Bi3InSb2Te9, sheet by r2SCAN => calculated widest gap near the Fermi level 0.780 eV, calculated gap between filled and empty levels 0.780 eV